When a C atom (in CH3O3S; bonded to 3 H and S) of the adsorbed product of the step OH* + MeSO3H → O3SMe* + H2O on α-cristobalite SiO2(101) with 4.9 single silanols per nm² (coverage 0.61 per nm²) is calculated with r2SCAN+rVV10 (remark: the product may have lower forms), the bond length C-H is 1.09 Å, the bond length C-S is 1.76 Å and the height above the adsorbate-free surface's top heavy atom is 2.1 Å.